Computed values

DFT (PBEsol) predicts that C₂Si₃ (C2/m) has a near-Fermi-level density of states (DOS, window half-width ≈ 0.2 eV) of 0.131 states/eV per atom. DFT (PBEsol) predicts that HfSiO4 (F-43m) (on the lattice of TiSiO4) has a mean nearest-neighbor separation of 1.618 Å and an average Hf-site bond length (4 nearest neighbors) of 1.854 Å. DFT (PBE) predicts that Mg₃Zn₃SSe₅ (Cm) (+2.25% (001) biaxial strain) has a hole eff. mass (directional harmonic avg.) of 0.387 m0, an energy difference ΔE with respect to the unstrained lattice of 7.147 meV per atom and a mean biaxial stress (tension positive) of 2.076 GPa. DFT-LDA predicts that In₂GaNAs₂ (Imm2) has a calculated band gap of 0.00 eV. DFT-LDA gives Pb₃SnSeTe₃ (P4/mmm) (-0.5% [110] uniaxial strain) an energy difference ΔE with respect to the unstrained lattice of 0.343 meV per atom and a σ (uniaxial, tension positive) of -0.730 GPa. HSE06@PBE gives 3R-WS2 (R3m) (-1.2% biaxial strain in the (0001) plane) a calculated lowest direct bandgap of 2.665 eV. As measured, unstrained WS2 (3R, R3m) has a smallest direct gap of 2.06 eV (77 K, A exciton transition energy, exciton binding not added). MACE-MPA-0 (machine-learned potential) predicts that K₆CTe (P6̄m2) (remark: without LO-TO splitting) has a highest phonon wavenumber at q = 0 (without LO–TO splitting) of 138 1/cm. HSE06 hybrid DFT predicts that ordered Cd₀.₅Hg₀.₅S₀.₅Se₀.₅ (P3m1) (uniaxial ε_[0001] = +1.6%, ε_⊥ = 0) has a calculated band gap of 0.47 eV. GW (G0W0 from PBEsol) predicts that ScGaAlN3 (Imm2) has a calculated band gap of 3.00 eV. DFT (PBEsol) gives ordered Hg₃P₀.₅As₁.₅ (R3̄m) a volume per atom of 25.6 Å3/atom. DFT (PBE) gives InScN2 (P3m1) a static dielectric constant ε_0 of 13.3. DFT (PBEsol) gives beryllium zinc selenide (BeZn₂Se₃) (Immm) a ρ of 6.094 g/cm³, a mean nearest-neighbor separation of 2.527 Å, an a of 3.607 Å, a cell parameter along the b axis of 5.175 Å, a unit cell dimension c of 11.00 Å and an average Be-site bond length (6 nearest neighbors) of 2.506 Å. DFT (PBEsol) predicts that TiSi₄C₅ (R3m) (-2% (0001) biaxial strain) has a volume per atom of 10.5 Å3/atom. PBE+D3 predicts that Cs₂SnBrI₅ (I4mm) (+2.4% (001) biaxial strain) has an energy difference ΔE with respect to the unstrained lattice of 2.690 meV per atom and a mean biaxial stress (tension positive) of 0.368 GPa. DFT (PBEsol) gives the Ti-Co-Bi compound TiCoBi (F4̄3m) a lowest Γ-point phonon frequency excluding acoustic modes (imaginary reported as negative) of 206.9 1/cm, a mean clamped-ion dielectric constant of 22.16, a mean long-wavelength refractive index of 4.708 and a double refraction (n_e − n_o) of 0.000. rev-vdW-DF2 gives GeBiSb₃Te₇ (P3m1) (-1.6% [11̄00] uniaxial strain) an energy difference ΔE with respect to the unstrained lattice of 1.526 meV per atom and a σ (uniaxial, tension positive) of -0.902 GPa.